First-principles data

zinc-blende CdS (F-43m) was studied in LDA, where its average electron effective mass equals 0.10 mₑ. When CdS (hexagonal, P63mc) is measured, the electron mass is 0.21 m_e.

An isolated sheet of BaIn₂Te₄ (in the BaBi₂Te₄ lattice) was studied in LDA, where its average electron effective mass equals 0.29 mₑ.

Within PBEsol, monoclinic Ag₂TeO₃ (C2/m) is found to have an average electron effective mass of 1.02 mₑ.

monoclinic TlCu₇O₄ (P2/m) was studied in r²SCAN, where its average electron effective mass equals 0.18 mₑ.

Within PBE, tetragonal NaBiHf₂O₆ (P4mm) is found to have an average electron effective mass of 0.97 mₑ.

tetragonal WSO₆ (P4mm) was studied in revTPSS (remark: doubtful), where its average electron effective mass equals 0.55 mₑ.

Within LDA (VWN), half-Heusler TaFeSb is found to have an average electron effective mass of 0.34 mₑ.

rhombohedral NaInO₂ (R3̄m) (biaxial ε_∥ = +1.6%, (0001) plane) was studied in PBEsol, where its average electron effective mass equals 0.26 mₑ.

Within rVV10, rhombohedral InSbSe₃ (R3m) (biaxial ε_∥ = -1.5%, (0001) plane) (remark: doubtful) is found to have an average electron effective mass of 0.18 mₑ.

monoclinic PbCdSe₂ (Cm) was studied in mBJ, where its average electron effective mass equals 0.39 mₑ.

Within SCAN, Au3TaS2Te2 (Cmm2) (-0.8% biaxial strain in the (010) plane) is found to have an average electron effective mass of 0.24 mₑ.

anti-K2NiF4-type Sr₄Sb₂O was studied in LAK, where its average electron effective mass equals 0.26 mₑ.

Within PBEsol, high quartz (SiO₂) is found to have an average electron effective mass of 0.83 mₑ. Experiment gives SiO2 (amorphous) an electron mass of 0.5 m_e (film, tunnelling effective mass, thermally grown thin oxide, Fowler-Nordheim tunnelling).

cubic ordered CaZr₀.₅Hf₀.₅O₃ (Fm3̄m) was studied in PBEsol, where its average electron effective mass equals 0.51 mₑ.

Within r²SCAN, orthorhombic ordered PbZr₀.₅Ti₀.₅O₃ (Pmm2) (biaxial ε_∥ = +1%, (001) plane) (remark: doubtful) is found to have an average electron effective mass of 1.16 mₑ.

monoclinic Ti₃Si₃N₈ (Pm) was studied in PBE (remark: doubtful), where its average electron effective mass equals 1.37 mₑ.

Within LAK, monoclinic ordered AlP₀.₇₅Sb₀.₂₅ (Cm) ([010]–[001] shear strain: +3.6%) is found to have an average electron effective mass of 0.36 mₑ.

tetragonal B₃P₂As (I4̄m2) (uniaxial strain ∥ [100]: -1%) was studied in PBEsol (remark: doubtful), where its average electron effective mass equals 0.32 mₑ.

hexagonal ordered InGa₀.₅Al₀.₅O₃ (P6̄m2) (biaxial ε_∥ = -1.5%, (0001) plane) was studied in WC, where its average electron effective mass equals 0.24 mₑ.

orthorhombic Na₄AgCl₅ (Immm) was studied in GLLB-SC, where its average electron effective mass equals 0.64 mₑ.

Ba3ZrTi2O9 (P4/mmm) was studied in PBEsol, where its average electron effective mass equals 0.64 mₑ.

rhombohedral ordered Cd₀.₈Zn₀.₂S₀.₆Se₀.₄ (R3m) (biaxial ε_∥ = +1.6%, (0001) plane) was studied in PBEsol, where its average electron effective mass equals 0.08 mₑ.

tetragonal RbLaTiO₄ (I4mm) was studied in PBEsol (remark: doubtful), where its average electron effective mass equals 0.95 mₑ.

LiNbO3-type LiTaO₃ was studied in PBE, where its average electron effective mass equals 1.05 mₑ.

Within PBEsol, rhombohedral GaAl₆N₇ (R3m) (biaxial ε_∥ = +1%, (0001) plane) is found to have an average electron effective mass of 0.38 mₑ.

Within GLLB-SC, an isolated sheet of Pb₃GeSSe₂Te (remark: doubtful) is found to have an average electron effective mass of 0.16 mₑ.

Within PBEsol, monoclinic Ga₃AsP₂O₁₂ (C2) ((001) plane strained biaxially by +1.6%, remaining dimensions unchanged) is found to have an average electron effective mass of 0.60 mₑ.

Within LDA, PbSnO3 (Amm2) is found to have an average electron effective mass of 0.28 mₑ.

In3P2As (I-4m2) was studied in PBEsol (remark: doubtful: the gap is so narrow that the bands may be inverted), where its average electron effective mass equals 0.02 mₑ.

Within LDA, trigonal ordered WS₀.₇₅Se₁.₂₅ (P3m1) (biaxial ε_∥ = -2%, (0001) plane) is found to have an average electron effective mass of 0.48 mₑ.

trigonal ordered Mg₀.₅Zn₀.₅S₀.₇₅Se₀.₂₅ (P3m1) (biaxial ε_∥ = +0.8%, (101̄0) plane) was studied in r²SCAN, where its average electron effective mass equals 0.22 mₑ.

monoclinic VNbO₅ (Pm) (biaxial ε_∥ = -0.8%, (001) plane) was studied in PBEsol, where its average electron effective mass equals 0.98 mₑ.